Simulation summary

* reaction Mo(CH2CHCH2)Cp(CO)2* → MoCp(CO)2* + CH2CHCH2* on Mo(321) precovered with 6.6 CO per nm², 1.67 nm² cell: harmonic transition-state theory on rev-vdW-DF2 (remark: this method missed its lab check on clean surfaces' barriers; the barrier may be far too high, as the path may not begin at the reactant's lowest pose; any barrier to entering the layer is left out; the saddle is mainly another motion than the bond's breaking; may be too fast, as any rise to the separated fragments isn't counted) log10 of the reactive sticking probability at 300 °C, assuming no blocking by the layer 0.0
* dissociation step *RhH(CO)$_{4}$ → *RhH(CO)$_{3}$ + *CO on O/Rh(111) with 7.9 O atoms per nm² already on the surface, 1.01 nm² cell: harmonic transition-state theory on r2SCAN+rVV10//rev-vdW-DF2 (remark: the same calculation in rev-vdW-DF2 missed its lab check on clean surfaces' barriers; the layer rearranges into a higher form than its reference, and a lower one may exist; the search may have missed a lower arrangement of the layer; no saddle, and the path may rise further; the slab's lower magnetic state isn't used; may be too fast, as any rise to the separated fragments isn't counted) log10 of the reactive sticking probability at 300 °C, assuming no blocking by the layer 0.0